Calculated properties

Task: estimate the RPBE ΔSCF on r2SCAN+rVV10 geometries result for a surface Ru atom (bonded to H and 9 Ru; level with the adsorbate-free surface's top heavy atom; one of 4 alike) beside reacted SiH2I2 (split into Si (on Ru), 2 × H (on Ru) and 2 × I (on Ru)) on bare (0001)-oriented ruthenium surface (areal coverage of 0.99 per square nanometer) (remark: its lab check passed, but had no case like this; other products may be lower).
Answer: Ru 3d5/2 XPS peak position on a Fermi-referenced binding-energy scale calibrated with one measured line 279.67 eV and XPS chemical shift of Ru 3d5/2 from the substrate component -0.32 eV

Q: What does CCSD(T)//ωB97X-D3(BJ) give for gaseous Si(OH)(OtBu) (name: (tert-butoxo)(hydroxo)silicon) (remark: not checked against measurements)?
A: The vertical ionisation energy (VIE) is 9.13 eV and the adiabatic IE is 8.48 eV.

Q: What does r2SCAN-D4/SMD//B3LYP-D4 with no outer waters give for the aqueous equilibrium [Hf(OH)4(H2O)2] + C2H2O4 ⇌ [Hf(C2O4)(OH)2(H2O)3] + H2O (ligand, in any protonation state: oxalate) (remark: not checked against measurements, and ωB97M-V/SMD's mean absolute error on binding constants is 8.1 log units)?
A: The logarithmic equilibrium constant log K at 25 °C is 14.9.

Task: estimate the HISS result for F on C's site next to a vacancy of Si in 4H-SiC (space group P63mc) (on the hexagonal site of C and the quasi-cubic site of Si, net spin 0 μB at charge -1 and 1 μB at charge -2, in a metastable form at charge -2) (remark: from an extrapolated curve; such barriers missed their lab check, and real ones can be far lower).
Answer: height of the crossing point above the initial-state minimum in the configuration coordinate diagram, electron capture at q = -1 0.00 eV and classical activation energy for hole capture at charge -2, from the CC diagram 2.07 eV

Task: estimate the r2SCAN-D4/SMD//B3LYP-D4 result for HF-induced Si–Si bond scission in the silicon model cluster Si(SiH3)3–SiH3 in the aqueous phase (3 extra explicit H2O, [etchant] = 1 M, associative pathway) (remark: this method missed its lab check).
Answer: relative Gibbs energy of the pre-reactive complex (25 °C, separated reactants as zero) 32.3 kJ mol⁻¹, free energy of the Si–F bond-forming transition state TS1 relative to the isolated reactants at 25 °C 132.1 kJ mol⁻¹, ΔGIM relative to the sum of the isolated reactants (adduct intermediate, T = 25 °C) 108.5 kJ mol⁻¹, Gibbs free energy of TS2 (Si–Si cleavage with 2 H transfers) relative to the separated reactants at 25 °C 146.5 kJ mol⁻¹ and G_rel of the product complex (25 °C, reference: infinitely separated reactants) -4.5 kJ mol⁻¹

Q: What does transition-state theory on r2SCAN+rVV10 give for the reaction SiH3(g) + Cl* → SiH3Cl(g) (abstraction by a radical) at a surface Si atom on Cl-covered Si(110) (A = 1.25 nm² per surface cell) (remark: this method missed its lab check on barriers; a barrierless path may exist; includes the strain of a crowded layer)?
A: The log10 of the gas-surface reaction rate in s⁻¹ per free site at a reactant gas pressure of 1 Torr and 400 °C is 4.2, the log10 of the gas-surface reaction rate in s⁻¹ per free site at a reactant gas pressure of 1 Torr and 600 °C is 4.2, the log10 of the gas-surface reaction rate in s⁻¹ per free site at a reactant gas pressure of 1 Torr and 800 °C is 4.3 and the log10 of the gas-surface reaction rate in s⁻¹ per free site at a reactant gas pressure of 1 Torr and 1000 °C is 4.4.

Task: estimate the rev-vdW-DF2 result for Cl adatom on Al/Co-terminated CoAl(110).
Answer: nearest surface Co distance from adsorbate Cl 2.34 Å and nearest surface Al distance from adsorbate Cl 2.40 Å

Q: What does r2SCAN+rVV10 give for a single Co adatom on clean GaAs(110) (remark: this method missed its lab check on barriers; it lies within the top layers, so is no ordinary adatom; assumes that the spin changes freely along the path)?
A: The ΔE_hop, easy direction is 0.475 eV and the second-lowest directional hopping barrier for surface diffusion is 1.312 eV.

Task: estimate the PBEsol on HSE06 geometries result for interstitial H (charge +1; 0.6 Å into the amorphous SiO2 from the interface at the Si face (0001) of 4H-SiC; nearest its centre are H at 0.0 Å, Si at 1.5 Å and H at 1.9 Å) in a stack of SiO2/4H-SiC (polar faces) (remark: atoms' shifts narrowly missed their lab check; one small model of the interface).
Answer: defect-induced Si 2p BE shift in the initial-state approximation (one atom, 1.5 Å from the defect center) 0.21 eV, defect-induced Si 2p BE shift in the initial-state approximation (one atom, 2.6 Å from the defect center) 0.37 eV, defect-induced C 1s BE shift in the initial-state approximation (one atom, 2.6 Å from the defect center) 1.25 eV, defect-induced initial-state O 1s binding-energy shift averaged over 2 atoms 2.7 Å from the defect center 0.32 eV, mean initial-state C 1s core-level shift (CLS) in binding energy due to the defect for 2 atoms at 2.7 Å from its centre (lower in value of 2 inequivalent sets there) 0.17 eV and initial-state contribution to the defect-induced C 1s binding-energy shift ΔEB of an individual atom 2.7 Å from the defect center (algebraically higher of 2 distinct shifts at that distance) 2.93 eV

Q: What does r²SCAN give for an In atom (bonded to 5 O at 2.08 to 2.17 Å) in low-density amorphous InGaZnO4 (5.53 g/cm³) (undefected host, quenched structure no. 1) (remark: such values missed their lab check, which had only other elements; a learned potential made the glass)?
A: The nuclear quadrupole interaction constant C_Q(¹¹⁵In) is -182 MHz and the electric-field-gradient (EFG) asymmetry η is 0.62.

Q: What does r²SCAN give for hydrogen replacing oxygen in hafnium dioxide (space group Pca2_1) (4a site, nearest neighbours 4 Hf + 3 O, d_avg = 2.33 Å) (remark: this charge state isn't settled)?
A: The closest hydrogen–hafnium distance, charge state -3 is 1.95 Å and the Δr(H) from the lattice site, q = -3 is 1.46 Å.

Q: What does r2SCAN-D4//ωB97X-D3(BJ) give for the gas-phase dissociation YCl2(NCO) → YCl(NCO) + Cl (remark: not checked against measurements)?
A: The bond dissociation energy at 0 K is 5.31 eV.

Task: estimate the CCSD(T)//ωB97X-D3(BJ) result for the gas-phase dissociative electron attachment e⁻ + RuCl2(NH2) → RuCl2⁻ + NH2 (remark: not checked against measurements).
Answer: thermodynamic threshold energy at 0 K -0.45 eV

Q: What does ωB97X-D3(BJ) give for the gas-phase ligand exchange Si(OCH3)4 + Al(CH3)3 → Si(CH3)(OCH3)3 + Al(CH3O)(CH3)2?
A: The R_Si–O (reacting bond in reactant 1) is 1.63 Å, the Mayer bond order of the reacting Si-O bond in the first reactant is 1.21, the q(Si) (Hirshfeld, reactant 1) is 0.55 e, the second reactant's reacting Al–C bond length is 1.96 Å, the Mayer bond order of the second reactant's reacting aluminum–carbon bond is 1.05 and the Hirshfeld (stockholder) charge of aluminum in the second reactant is 0.59 e.

Q: What does r2SCAN-D4/SMD//B3LYP-D4 give for the aqueous oxidation of the Si-As bond of SiH2(OH)-AsH2 (a cluster model of arsenic-doped silicon) by H2O2 (with 3 extra water molecules treated explicitly, 1 mol L⁻¹ etchant, oxidation via a multistep mechanism) (remark: this method missed its lab check; in ωB97M-V/SMD it lies below a neighboring minimum, so is no barrier from that side)?
A: The free energy of TS1 (Si–O formation with H transfer) relative to the isolated reactants at 25 °C is 51.7 kJ mol⁻¹.

Task: estimate the HSE06-D3(BJ)//r2SCAN+rVV10 result for the reaction NH3(g) → NH2* + H* (dissociative adsorption) at neighbouring atoms of two dimers in one row (bare Ge and bare Ge) on clean Si(001)-2×1 (2.36 nm² cell) (remark: not checked against measurements; the adsorbed state is at another site).
Answer: pre-reaction adsorption energy, negative when bound -1.67 eV